formula	space group	system	theory	remark	result
ordered W0.5Mo0.5Ge0.25Si1.75	No. 99	-	hybrid DFT (HSE06)	-	theoretical band-gap energy 0.00 eV
TaNb2VN4	No. 25	-	optB88-vdW	-	V/N 10.5 Å³/atom
ordered Hg0.4Zn0.6Se0.8Te0.2	No. 160	-0.5% (0001) biaxial strain	SevenNet-l3i5+D3(BJ) (machine-learned potential)	-	lowest zone-center optical phonon frequency (negative if imaginary) 17.65 cm-1
ordered ScRhTe0.25S0.75	No. 215	-	rev-vdW-DF2	doubtful: it includes the strain energy of another functional's geometry	ΔHf -1.03 eV per atom
ZrPd	No. 63	-	DFT (r2SCAN)	-	theoretical band-gap energy 0.00 eV
Ba2SnS3	C2/c	-	optB86b-vdW	-	directionally averaged hole effective mass (harmonic mean) 0.871 mₑ
Y2GeO5	Cmc21	+2% biaxial strain in the (001) plane	DFT-PBEsol	without LO-TO splitting	top zone-centre optical mode 788 cm-1
CrW2	No. 12	lattice fixed to that of VW2	PET-OMat-S (machine-learned potential)	without LO-TO splitting	top zone-centre optical mode 252 cm-1
ordered Mg0.2Cd0.4Zn0.4Se	No. 119	-	optB88-vdW	-	theoretical Eg (direct) 0.922 eV
CrGaNbVO8	No. 8	-	DFT-PBEsol	-	K0 95 GPa
GeSSe	No. 9	-	HSE12s	-	theoretical band-gap energy 3.13 eV
Ti2ZrS4Se2	No. 156	+1% (0001) biaxial strain, out-of-plane dimension fixed	r2SCAN+D3(BJ)	-	strain-induced change in total energy 2.021 meV/atom; avg. in-plane stress (+ = tension) 1.568 GPa
Hf3TiN4Br4	Pm	-	HSE06+D3(BJ)	-	electron band mass 1.02 mₑ
Al2NP	No. 26	-1.5% uniaxial deformation along [010]	DFT-PBEsol	-	strain-induced change in total energy 1.673 meV/atom; uniaxial stress (+ tensile, − compressive) -2.382 GPa
pyrite-type GeN2	-	+1.5% (001) biaxial strain	hybrid DFT (HSE06)	-	theoretical band-gap energy 3.53 eV
YAgSSe	No. 35	-	DD-r2SCANH	-	theoretical Eg (direct) 2.113 eV